{"compound": "N2 Sc1 Zr1", "space_group": "P4_2/mmc", "method": "r2SCAN", "volume [Å³ per atom]": 12}
{"compound": "Au2 Cs1 Zn1", "space_group": "R-3m", "system": "wavelength: 633, thickness: 10", "method": "r²SCAN+rVV10", "least plasma energy over polarisations [eV]": 1.52, "ratio of the second-greatest to the greatest of the three principal plasma energies": 1, "reflectance at 633 nm [%]": 65, "plasmonic quality −ε1/ε2 at 633 nm": 1.76, "lightness L*": 83, "redness a*": 0.00}
{"compound": "Ta3N4", "space_group": "Amm2", "method": "r2SCAN", "volume [Å³ per atom]": 10}
{"compound": "Hg4 Pd2 Pr1 Tl3", "space_group": "I-4m2", "method": "PBEsol", "density [g/cm³]": 12.50, "states at Fermi level [per eV per atom]": 0.47}